First-principles data

According to DFT-HSE06, BaPoO₃ (P4/mbm) has a volume of 16.9 Å³/atom.